Calculated properties

With r²SCAN, we obtain for ScCrC<sub>2</sub> [#194] a solar-weighted absorptance of a planar surface of 48 %, a T<sub>vis</sub> (daylight, 10 nm thick film) of 38 %, a localised surface plasmon Q factor (−ε<sub>1</sub>/ε<sub>2</sub>) for 633 nm light of 0.12 and a 633 nm reflectivity of 52 %.
Calculations on YZr<sub>2</sub>Sn [#225] with r²SCAN yield a solar-weighted absorptance of a planar surface of 43 %, a T<sub>vis</sub> (daylight, 10 nm thick film) of 30 %, a localised surface plasmon Q factor (−ε<sub>1</sub>/ε<sub>2</sub>) for 633 nm light of 0.21, a 633 nm reflectivity of 55 % and a color coordinate difference a* − b* of -6.9.
Calculations on Co2HfGa [Fm-3m] with r²SCAN yield a solar-weighted absorptance of a planar surface of 51 %, a T<sub>vis</sub> (daylight, 10 nm thick film) of 25 %, a localised surface plasmon Q factor (−ε<sub>1</sub>/ε<sub>2</sub>) for 532 nm light of 0.00 and a 532 nm reflectivity of 44 %.
Calculations on Co<sub>4</sub>Ga<sub>3</sub>Ge [#229] with r²SCAN yield a solar-weighted absorptance of a planar surface of 49 %, a T<sub>vis</sub> (daylight, 200 nm thick film) of 0.00 %, a localised surface plasmon Q factor (−ε<sub>1</sub>/ε<sub>2</sub>) for 555 nm light of 0.00 and a 555 nm reflectivity of 49 %.
With r²SCAN+D4, we obtain for Sb<sub>4</sub>SiSe<sub>4</sub> [#164] a solar-weighted absorptance of a planar surface of 43 %, a localised surface plasmon Q factor (−ε<sub>1</sub>/ε<sub>2</sub>) for 633 nm light of 0.00, a 633 nm reflectivity of 59 % and a polarization contrast in reflectance at 633 nm of 2 points.